Relaxed structures from a DFT study of the aqueous cleavage of the Si-O bond of SiH3-OH by OH⁻; 3 further explicit waters

They can include metastable forms and fragments. Learned potentials proposed many of the starting structures.

The products' complex (11 H, 5 O and 1 Si atoms, charge -1, singlet), relaxed in B3LYP-D4 in a continuum of water:
17
pbc="F F F"
Si 0.584 -0.509 -2.312
O -2.198 -0.301 0.258
O 0.211 -0.186 -0.779
O -1.158 1.345 2.295
O 1.035 -1.678 1.268
O 1.002 1.919 0.575
H -0.625 -0.648 -3.184
H 1.352 -1.784 -2.466
H 1.427 0.559 -2.938
H -1.295 -0.297 -0.189
H -2.338 -1.22 0.532
H -1.616 0.744 1.666
H -0.357 1.615 1.792
H 0.737 -1.131 0.485
H 0.625 -1.244 2.031
H 0.749 1.12 0.013
H 1.866 1.695 0.952

An intermediate (11 H, 5 O and 1 Si atoms, charge -1, singlet), relaxed in B3LYP-D4 in a continuum of water:
17
pbc="F F F"
Si 1.439 -0.142 -0.295
O 1.221 -1.969 -0.2
O -2.605 0.204 0.234
O -0.903 2.43 0.562
O -1.339 -2.297 0.447
O 1.547 1.694 -0.181
H 2.891 -0.27 -0.639
H 0.977 -0.107 1.122
H 0.509 -0.053 -1.467
H 1.417 -2.419 -1.035
H -2.096 -0.632 0.326
H -1.957 0.934 0.352
H -1.215 3.121 -0.042
H -0.366 -2.222 0.213
H -1.353 -2.596 1.368
H 1.806 2.111 -1.017
H 0.027 2.214 0.253
